Compound & Functional & Remark & Spin moment of W [μB] \\
\hline
beta-tungsten oxide (W$_{10}$O$_{29}$) & LAK & - & 0.00 \\
monoclinic W$_{18}$O$_{49}$ & vdW-DF-cx & - & 0.00 \\
Td-WTe$_2$ & AM05 & it relaxed far from the starting structure & 0.00 \\